Computed values

When Ti3O5 [C2/m] (compare: mixture) is calculated with PBEsol against the same mixture, the formation energy with respect to competing phases (PBEsol) is 0.0 meV atom⁻¹.